| Crystal | Symmetry | Method | Total (electronic + ionic) dielectric constant |
|---|---|---|---|
| IrInBa₄O₈ | Cmmm | r2SCAN and HSE06 | 20.3 |